Computed values

We ran MACE-MPA-0 (machine-learned potential) on rhombohedral V₄Re₃ (space group R3̄m, No. 166) and found that its C44 is 147.2 GPa, its Poisson's ratio ν_H in the Hill approximation is 0.326, its longitudinal sound velocity v_l (polycrystalline) is 6.304 km s⁻¹, its transverse acoustic velocity v_T in polycrystalline form is 3.200 km s⁻¹ and its elastic-constant Debye temperature T_D is 441.6 K.
When rhombohedral Mg₂ScTaO₆ (space group R3, No. 146) is calculated with MACE-MPA-0 (machine-learned potential), the C44 is 87.12 GPa, the Poisson's ratio ν_H in the Hill approximation is 0.267, the longitudinal sound velocity v_l (polycrystalline) is 7.098 km s⁻¹, the transverse acoustic velocity v_T in polycrystalline form is 4.002 km s⁻¹ and the elastic-constant Debye temperature T_D is 589.8 K.
We ran MACE-MPA-0 (machine-learned potential) on rhombohedral Ni₂Co₄Pd (space group R3m, No. 160) and found that its C44 is 86.47 GPa, its Poisson's ratio ν_H in the Hill approximation is 0.289, its longitudinal sound velocity v_l (polycrystalline) is 5.906 km s⁻¹, its transverse acoustic velocity v_T in polycrystalline form is 3.219 km s⁻¹ and its elastic-constant Debye temperature T_D is 470.9 K.
When rhombohedral LuBiO₃ (space group R3c, No. 161) is calculated with DFT (r2SCAN), the C44 is 29.98 GPa, the Poisson's ratio ν_H in the Hill approximation is 0.276, the longitudinal sound velocity v_l (polycrystalline) is 3.268 km s⁻¹, the transverse acoustic velocity v_T in polycrystalline form is 1.818 km s⁻¹ and the elastic-constant Debye temperature T_D is 243.1 K.